compound & case & functional & remark & reaction free energy at 25 °C [kJ/mol] \\
\hline
reaction of [BF$_{2}$(OH)$_{2}$]⁻ with HF in water to give [BF$_{3}$(OH)]⁻ and H$_{2}$O & solutes in molecular (undissociated) form, 1 M in pure water, implicit solvation only & LC-ωPBE-D3(BJ)/SMD//B3LYP-D4 & ωB97M-V favors borates' fluorination far too much, to judge by measurements; the continuum hydrates HF too weakly & -50.6 \\
HBr + Ga(OH)$_{2}$(NH$_{2}$)(H$_{2}$O) → NH$_{3}$ + GaBr(OH)$_{2}$(H$_{2}$O) (in water) & solutes in molecular (undissociated) form, 1 M in pure water, implicit solvation only & DLPNO-CCSD(T)/CBS//B3LYP-D4 plus ωB97M-V/SMD solvation & checked against only a few measurements & -29.7 \\
HF + Ti(OH)$_{3}$(NH$_{2}$) → NH$_{3}$ + TiF(OH)$_{3}$ (in water) & solutes in molecular (undissociated) form, 1 M in pure water, implicit solvation only & r2SCAN-D4/SMD//B3LYP-D4 & checked against only a few measurements; the continuum hydrates HF too weakly & -68.9 \\
the aqueous reaction H2O + Sn(OH)3(OSn(OH)3) → Sn(OH)4 + Sn(OH)4 & undissociated molecules at 1 mol/L in pure water, no explicit solvent & ωB97M-V/C-PCM//B3LYP-D4 & checked against only a few measurements & -9.2 \\